Simulation summary

rVV10 predicts that the point defect W_Ti (q = 0) in W2TiMoS8 (P3m1, trigonal) (48-atom supercell, referenced to the pure elements) has a formation energy of 1.65 eV.
LDA predicts that the point defect v_Se (q = 0) (site 3 of 3) in Cd2Hg2Se3Te (P1, triclinic) (32-atom supercell, referenced to the pure elements) (remark: doubtful: it includes the strain energy of another functional's geometry) has a formation energy of 1.91 eV.
PET-MAD-S 1.6 (machine-learned potential) gives the point defect C_i (q = 0) in La2Zn5Al3 (P-4m2, tetragonal) (30-atom supercell, referenced to the pure elements) a formation energy of 0.97 eV.
PET-OMat-S (machine-learned potential) gives the point defect Ta_Ti (q = 0) in Ta2TiC3 (P-3m1, trigonal) (48-atom supercell, referenced to the pure elements) a formation energy of 0.31 eV.